Simulation summary

Q: What does r²SCAN give for Ar on Ru's site near Ru on Al's site in ruthenium monoaluminide (Pm-3m) (remark: not checked against measurements; may not be converged with the cell's size; it's magnetic in only some functionals)?
A: The formation energy relative to that of Ar on Al's site is -0.69 eV.